{"formula": "Ba3HfZrTiO9", "sg": "P3m1, no. 156", "xc": "r2SCAN", "remark": "doubtful: the cell and its end members may not have kept one structure", "energy of mixing from Ba3HfZr2O9 and Ba3HfTi2O9 in the P-3m1 structure [meV/atom]": 0.227}
{"formula": "YCuOTe", "sg": "P4/nmm, no. 129", "xc": "r2SCAN", "density [g/cm³]": 6.605, "mean distance to the nearest neighbour [Å]": 2.454, "lattice constant a [Å]": 3.982, "lattice constant c [Å]": 9.386, "mean distance from the Y site to its 4 nearest neighbours [Å]": 2.260}
{"formula": "Pb4SnSe5", "sg": "R-3m", "xc": "HSE06", "volume [Å³ per atom]": 29.0}
{"formula": "GaAl5SbAs5", "sg": "P3m1, no. 156", "xc": "MS2", "formation energy [eV per atom]": -0.46}
{"formula": "Sn3S5Se", "sg": "P31m, no. 157", "case": "(0001) biaxial strain, ε = +1.5%", "xc": "r2SCAN+D3(BJ)", "energy relative to the unstrained cell [meV/atom]": 4.967, "mean in-plane stress, positive in tension [GPa]": 2.194}
{"formula": "Al5N4As", "sg": "I-4m2, no. 119", "xc": "PET-OMAD-S (machine-learned potential)", "lowest optical phonon at the zone centre (negative if imaginary) [cm⁻¹]": 107.1}
{"formula": "LaCo5Al2", "sg": "I4/mmm, no. 139", "xc": "r2SCAN", "lowest optical phonon at the zone centre (negative if imaginary) [cm⁻¹]": 80.73}
{"formula": "Al6GaP3As4", "sg": "R3m, no. 160", "xc": "SCAN+rVV10", "formation energy [eV per atom]": -0.61}
{"formula": "SrNiGeZn2", "sg": "Cmcm", "xc": "r2SCAN", "lowest optical phonon at the zone centre (negative if imaginary) [cm⁻¹]": 40.87}
{"formula": "KTlCu4Nb2S8", "sg": "Pm", "xc": "PBE0", "calculated band gap [eV]": 3.32}
{"formula": "NiB4", "sg": "R-3m, no. 166", "xc": "HSE06", "calculated band gap [eV]": 0.00}
{"formula": "CuBC4N4", "sg": "P-43m, no. 215", "case": "-3% [001] uniaxial strain", "xc": "HSE06", "remark": "without LO-TO splitting", "highest zone-center phonon frequency [cm⁻¹]": 2370}